DFT results

QSGW predicts that tetragonal GeSiO₄ (I4₁md, no. 109) ((001)-plane biaxial strain: -3%) has a computed min. direct gap of 7.705 eV.
MS0 predicts that orthorhombic Ag₅Al₆ (Immm, no. 71) (pressurized to 6 GPa) has an electronic DOS in a window of about ±0.4 eV centered on the Fermi energy of 0.285 states/eV per atom.
r2SCAN predicts that hexagonal CaLaYCu₆ (P6/mmm, no. 191) has a heat of formation of -0.2 eV per atom.
PBEsol predicts that tetragonal CrPt₂Ni (I4̄m2, no. 119) has an atomic volume of 13 Å^3/atom.
PBEsol+DMFT gives orthorhombic TaMnIr₂ (Pmmm, no. 47) (pressurized to 4 GPa) (remark: not the ground state) a maximum long-time d-shell magnetic moment in the paramagnetic phase of 1.928 μB and a maximum equal-time d-shell moment of 2.631 μB.
evGW@r2SCAN predicts that trigonal MgCdZn₄Te₆ (P3m1, no. 156) has a computed min. direct gap of 2.341 eV.
Experimentally, unstrained CsYHgSe3 (orthorhombic, Cmcm) has a band gap of 2.54 eV (single crystal, (001) face, measured on (001) crystal face). evGW0@r2SCAN gives CsYHgSe3 (Cmcm) (+1.5% uniaxial strain along [010]) a computed min. direct gap of 2.689 eV.
HSE06 gives V4C2GaSn (P-6m2) (remark: without LO-TO splitting) a highest optical phonon frequency at Γ of 684 1/cm.
r2SCAN predicts that TbPtBi (F-43m) (on the lattice of TbPtSb) has a total magnetic moment per atom of 2.0 μB per atom.
r2SCAN predicts that tetragonal Ta₄MoFe₃ (I4/mmm, no. 139) has an electronic DOS in a window of about ±0.4 eV centered on the Fermi energy of 0.658 states/eV per atom, a degree of spin polarisation around E_F of 40.19 % and a highest spin magnetic moment among all atomic sites of 1.480 μB.
HSE06@PBE gives monoclinic CdHgZn₂Te₄ (Cm, no. 8) (+1% biaxial strain parallel to (001), zero out-of-plane strain) a computed min. direct gap of 0.994 eV.
SCAN+rVV10 gives tetragonal scandium niobate (I4₁/a, no. 88) an atomic volume of 11 Å^3/atom.
r2SCAN gives monoclinic Tl₂CaMn₂Te₄ (C2/m, no. 12) a highest spin magnetic moment among all atomic sites of 4.264 μB.
HSE06 gives rhombohedral GaBN₂ (R3m, no. 160) a computed min. direct gap of 4.385 eV.
r2SCAN gives monoclinic Pb₄Te₂SSe (Cm, no. 8) (remark: doubtful: it relaxed to a cell whose proportions differ from the given one's by over 8%) a m_h* (harmonic average over directions) of 0.290 mₑ.
PET-OMat-S (machine-learned potential) gives HfTiMoPd (P4mm) (+2.4% biaxial strain in the (001) plane) an E(ε) − E(0) of 15.19 meV/atom and an average in-plane stress (tensile positive) of 5.731 GPa.